Relaxed structures from a DFT study of a free-standing 0.93 nm diameter [010] nanowire of Ru2Si (Pnma); 21 atoms per repeat

They can include metastable forms, forms that only their symmetry keeps from distorting, and reference structures, such as a clean host or a free molecule. Many lattices were held, and may come from another functional.

A wire (14 Ru and 7 Si atoms), relaxed in PBEsol:
21
Lattice="4.0088 0 0 0 20 0 0 -10 17.3205" pbc="T F F"
Si 1.002 5.906 4.698
Ru 1.002 3.572 4.84
Ru 3.007 5.421 5.701
Si 3.007 2.988 5.964
Si 3.007 7.986 6.22
Ru 1.002 7.151 6.841
Ru 1.002 1.988 7.147
Ru 1.002 4.492 7.309
Si 3.007 5.84 8.058
Ru 3.007 2.66 8.464
Ru 3.007 8.157 8.637
Ru 1.002 6.222 9.429
Si 1.002 3.736 9.559
Ru 1.002 1.468 9.802
Si 1.002 8.49 9.892
Ru 3.007 4.691 10.384
Ru 3.007 2.202 11.006
Ru 3.007 7.17 11.088
Ru 1.002 3.706 11.98
Si 1.002 6.18 12.023
Ru 3.007 4.972 12.823

A wire (14 Ru and 7 Si atoms), relaxed in r2SCAN:
21
Lattice="4.0088 0 0 0 20 0 0 -10 17.3205" pbc="T F F"
Si 1.002 5.9 4.673
Ru 1.002 3.557 4.834
Ru 3.006 5.444 5.673
Si 3.007 3.028 5.948
Si 3.006 8.033 6.221
Ru 1.002 7.189 6.804
Ru 1.002 1.989 7.126
Ru 1.002 4.493 7.316
Si 3.007 5.898 8.027
Ru 3.007 2.606 8.426
Ru 3.007 8.21 8.644
Ru 1.002 6.239 9.407
Si 1.002 3.692 9.558
Si 1.002 8.512 9.859
Ru 1.002 1.43 10.013
Ru 3.007 4.681 10.364
Ru 3.007 2.182 11.012
Ru 3.007 7.163 11.121
Si 1.002 6.166 11.952
Ru 1.002 3.752 12.057
Ru 3.007 4.836 12.831

A wire (14 Ru and 7 Si atoms, spin-polarized), relaxed in r2SCAN:
21
Lattice="4.0088 0 0 0 20 0 0 -10 17.3205" pbc="T F F"
Si 1.002 5.886 4.673
Ru 1.002 3.545 4.844
Ru 3.007 5.432 5.677
Si 3.007 3.02 5.977
Si 3.007 8.021 6.231
Ru 1.002 7.174 6.82
Ru 1.002 1.971 7.156
Ru 1.002 4.504 7.313
Si 3.007 5.884 8.047
Ru 3.007 2.598 8.444
Ru 3.007 8.201 8.653
Ru 1.002 6.236 9.421
Si 1.002 3.703 9.545
Ru 1.002 1.421 9.778
Si 1.002 8.511 9.879
Ru 3.007 4.668 10.364
Ru 3.007 2.163 11.106
Ru 3.007 7.186 11.11
Ru 1.002 3.705 11.952
Si 1.002 6.201 12.023
Ru 3.007 4.97 12.856
